Calculated properties

Li4SiGeO6 in Cm / DFT-PBEsol / bulk modulus: 77 GPa